Computed values

According to PET-OMat-S (machine-learned potential), the (100) surface plane of tantalum diarsenide (TaAs2) (C2/m) (d_slab = 8.1 Å) has a surface energy σ of 1.2 J/m2.

According to DFT (PBEsol), the (010) surface plane of ordered Si0.5Ge0.5 (Imm2) (3.9 Å slab, dangling bonds saturated with H) has a VBM depth below vacuum of 4.9 eV.

According to DFT (PBE), a (110) film of CoSi2 (about 10 Å thick, with Ni for the outermost Co) has a magnetization M of 0.0 μB per atom.

At the DFT (PBE) level, a neutral Rh-on-B antisite defect in LaRh3B2 (P6/mmm) (36-atom cell, μi = μi(pure element)) shows a defect formation energy of 1.7 eV.

According to r2SCAN meta-GGA, Si3GeSn2 (P3m1) has a cell parameter a of 4.087 angstrom and a lattice parameter c of 10.31 angstrom.

According to DFT (PBE), the (0001) surface plane of WRh3 (P63/mmc) (d_slab = 6.6 Å) has a N(E) within ~0.2 eV of EF of 1.427 states/eV per atom.

At the MACE-MPA-0 (machine-learned potential) level, Co2IrAl3 (P-3m1) shows a V/N of 12 Å³/atom.

At the DFT-LDA level, a neutral O vacancy in ZnO (F-43m) (32-atom cell, O-rich) (remark: doubtful: it includes the strain energy of another functional's geometry) shows a defect formation energy of 5.1 eV.

According to DFT (PBE), the (11-20) surface of Au6Cu (R-3m) (7.3 Å film) has a WF of 5.0 eV.

At the r2SCAN meta-GGA level, Cs3KPt2C4 (P3m1) shows a ⟨ε∞⟩ of 6.161.

According to GFN1-xTB (tight binding), TaWMo2Se8 (P3m1) has a N(E) within ~0.4 eV of EF of 0.272 states/eV per atom.

At the DFT (PBE) level, the (100) surface plane of ferrous chloride (FeCl2) (P42/mnm) (d_slab = 8.9 Å) (remark: not the ground state) shows a surface energy σ of 0.0 J/m2.

At the DFT-LDA level, the (110) surface plane of Fe3CoB2 (Fmm2) (d_slab = 7.2 Å) shows a N(E) within ~0.2 eV of EF of 0.852 states/eV per atom, a spin polarization around the Fermi energy of -34.37 % and a max. atomic spin moment ms of 2.515 Bohr magnetons.

According to MACE-MPA-0 (machine-learned potential), the (110) surface plane of half-Heusler hafnium nickel tin (d_slab = 10.8 Å) has a surface energy σ of 1.6 J/m2.

According to DFT (PBE), a Te dopant on a Cl site in Mg2PCl (R3m) (substitution level 1/7) has a cell parameter a of 4.221 angstrom, a lattice parameter c of 20.88 angstrom, a mean distance between the dopant and its 4 nearest neighbours of 2.815 angstrom and a change in cell volume per atom of 3.216 %.

According to PET-OMat-S (machine-learned potential), a neutral Co-site vacancy in CoNiCu (I4mm) (27-atom cell, μi = μi(pure element)) has a defect formation energy of 1.3 eV.

Measurements on Zr (P63/mmc) find a work function of 4.05 eV (thermionic). At the WC level, the (001) surface plane of face-centered cubic zirconium (d_slab = 11.2 Å) shows a WF of 3.9 eV.

According to DFT-LDA, a vanadium dopant on a Zr site in ZrPtS2Se2 (P3m1) (substitution level 1/4) has a N(E) within ~0.4 eV of EF of 0.271 states/eV per atom, a spin polarization around the Fermi energy of 42.47 %, a total magnetization of the cell of 1.206 Bohr magnetons and a max. atomic spin moment ms of 1.146 Bohr magnetons.

According to DFT (PBEsol), the (100) surface plane of NiPdSi2 (Pmn21) (d_slab = 5.1 Å) has a WF of 4.6 eV.

At the rev-vdW-DF2 level, a Sb dopant on a W site (site 2 of 2) in TaNbW2S8 (Pmm2) (substitution level 1/4) shows a N(E) within ~0.4 eV of EF of 0.364 states/eV per atom.

According to DFT-LDA, the (11-20) surface plane of WC-type niobium nitride (d_slab = 5.9 Å) (remark: doubtful: it includes the strain energy of another functional's geometry) has a surface energy σ of 3.3 J/m2.

According to optB88-vdW, Al2MnCu (P4/mmm) has a magnetization M of 0.5 μB per atom.

At the DFT (PBEsol) level, L12 yttrium trialuminide shows a cell parameter a of 4.221 angstrom.

At the MACE-MPA-0 (machine-learned potential) level, Sr6MgCdIr2O12 (R32) shows a polycrystalline shear modulus in the Voigt-Reuss-Hill approximation of 49.13 GPa, a modulus of elasticity (Hill average) of 127.3 GPa, a highest Γ-point phonon frequency of the simulation cell of 577.0 1/cm, an alloy formation enthalpy from the R-3c parent compounds Sr3CdIrO6 and Sr3MgIrO6 of 3.298 meV atom⁻¹, a Poisson's ratio (Voigt–Reuss–Hill average) of 0.296 and a polycrystalline longitudinal sound velocity of 5.117 km/s.

According to Tersoff (force field), ordered Si0.25Ge0.75 (Imm2) has a V/N of 22 Å³/atom.

According to PBE+D3(BJ), ZnSiS3 (R3m) has a formation energy of -0.6 eV atom⁻¹.

At the r2SCAN meta-GGA level, the (100) surface plane of MgCd4Se2Te3 (I-4m2) (d_slab = 6.7 Å) shows an EA of 3.7 eV.

At the PBE+D3(BJ) level, a two-dimensional crystal of antimony trisulfide (Sb2S3) (C2/m) (1 monolayer) shows a mean NN distance of 2.499 angstrom, a thickness between the outermost atoms of 6.676 angstrom, a cell parameter a of 3.780 angstrom and a unit-cell parameter b of 13.90 angstrom.

At the LDA (VWN)+U level, NiGa2S4 (P-3m1) (remark: not the ground state) shows a magnetization M of 0.3 μB per atom.

At the DFT (PBEsol) level, a Bi dopant on a Sn site in zinc metastannate (ZnSnO3) (R32) (substitution level 1/8) shows a ΔE_sub of 2.5 eV.

At the RPBE level, the (100) surface of GaAl2SbAs2 (I-4m2) (4.2 Å film) shows a VBM depth below vacuum of 4.8 eV.

According to r2SCAN meta-GGA, the (010) surface plane of InGa2P3 (Imm2) (d_slab = 17.7 Å) has a calculated direct gap Eg,dir of 1.853 eV.